r2SCAN run on UCd2O5 (#15) finished: electronic permittivity by r2SCAN = 4.48